Simulation summary

CCSD(T)//PBE0-D3(BJ) gives the gas-phase reaction Y(OMe)3 + NH3 → Y(NH2)(OMe)2 + MeOH (remark: not checked against measurements) a reaction enthalpy at 298 K of 78.7 kJ/mol.